DFT results

MgZnO₂ in space group Pmc2₁ with 3.12% Mo substitution on the Zn sublattice, 6.6×10²⁰ cm⁻³, ordered alloy, periodic array of neutral dopants, at the undoped r2SCAN lattice, lowest competing form, site symmetry 1 by r2SCAN (remark: not checked against measurements) → ΔE relative to the preferred form with site symmetry 1 0.18 eV, mean Mo nearest-neighbour bond length 2.111 angstrom, shortest bond length around Mo 2.006 angstrom, longest first-neighbour distance around the molybdenum atom 2.292 angstrom, Mo off-center displacement 0.35 angstrom, total magnetization per dopant atom 3.9 μ_B